compound & space group & case & theory & remark & result \\
\hline
Ge$_{9}$Si & I$\bar{4}$m2, no. 119 & [001], [100] shear strain component = +3.6% & GFN1-xTB (tight binding) & - & E$_{strain}$ 3.953 meV atom⁻¹; τ 1.459 GPa \\
MgSnN2 & P3m1 & +0.8% biaxial strain in the (11-20) plane & WC & - & E$_{strain}$ 1.143 meV atom⁻¹; avg. in-plane stress (+ = tension) 1.591 GPa \\
β-GaAlO3 & C2/m & +1.5% uniaxial strain along [010] & MACE-MPA-0+D3(BJ) (machine-learned potential) & - & E$_{strain}$ 1.912 meV atom⁻¹; uniaxial tensile stress (negative in compression) 4.036 GPa \\
Mg$_{3}$O$_{5}$Zn$_{2}$ & C2/m, no. 12 & (001) in-plane biaxial strain of -0.8% & PBE+D4 & - & E$_{strain}$ 1.196 meV atom⁻¹; avg. in-plane stress (+ = tension) -2.508 GPa \\
Cu$_{2}$Sn$_{2}$Th & P4/nmm, no. 129 & (001) in-plane biaxial strain of +2% & r2SCAN & - & E$_{strain}$ 4.771 meV atom⁻¹; avg. in-plane stress (+ = tension) 1.930 GPa \\
rhombohedral BaTiO3 & R3m & +2% uniaxial strain along [0001] & rigid-ion Morse (force field) & doubtful & E$_{strain}$ 4.830 meV atom⁻¹; uniaxial tensile stress (negative in compression) 5.995 GPa \\
BCsSe$_{3}$ & P2$_{1}$/c, no. 14 & uniaxially strained by -3% along [010], zero transverse strain & PBEsol & - & E$_{strain}$ 2.296 meV atom⁻¹; uniaxial tensile stress (negative in compression) -0.867 GPa \\
3C-SiC & F-43m & +3% uniaxial strain along [110], other dimensions held & PBE & - & E$_{strain}$ 13.71 meV atom⁻¹; uniaxial tensile stress (negative in compression) 13.63 GPa \\